1. Y3PdZn3Ge2 in P-62m: r2SCAN minimum Pd–Zn interatomic distance 2.67 Å, minimum Zn–Ge interatomic distance 2.72 Å, minimum Y–Pd interatomic distance 2.88 Å
2. PdTh₆Sb₂ in P6̄2m: r²SCAN+rVV10 real permittivity ε′ at 633 nm -14, optical dielectric constant (imaginary part, 633 nm) 23
3. PaLaPbO₂ in I4mm: r2SCAN Pb 6s partial density of states at the Fermi level per eV per Pb atom 0.027, Pb 6p partial density of states at the Fermi level per eV per Pb atom 0.43, La 5d partial density of states at the Fermi level per eV per La atom 0.23, La 4f partial density of states at the Fermi level per eV per La atom 0.086, Pa 6d partial density of states at the Fermi level per eV per Pa atom 0.29, Pa 5f partial density of states at the Fermi level per eV per Pa atom 2.41
4. IrNaF₅ in C2/c: HSE06 computed energy gap 2.36 eV